Calculated properties

compound, space group, theory, remark, ΔH_mix relative to SiO2 (P6322) and SnO2 (P6322) [meV per atom]
trigonal ordered Sn0.25Si0.75O2, P3, r2SCAN-L, doubtful: the cell and its end members may not have kept one structure, 10.33
SnSiO4, P63, r2SCAN-L, doubtful: the cell and its end members may not have kept one structure, 9.703